First-principles data

Zr2NiZn3 (space group P63/mmc, hexagonal) by r2SCAN meta-GGA → mean atomic volume 15.8 Å³/atom
Cr5O12 (space group Pbcn, orthorhombic) by r2SCAN+U → mean atomic volume 11.9 Å³/atom
CsRb2V3F12 (space group P-1, triclinic) by r2SCAN+U → mean atomic volume 17.3 Å³/atom
VMoP2 (space group Pmc21) by r2SCAN meta-GGA → mean atomic volume 14.0 Å³/atom